Calculated properties

compound; case; functional; remark; V_Si formation energy [eV]
Si self-diffusion in bulk diamond-cubic Si; in the 0 charge state; PBEsol; "not checked against measurements; not relaxed in its magnetic state"; 3.53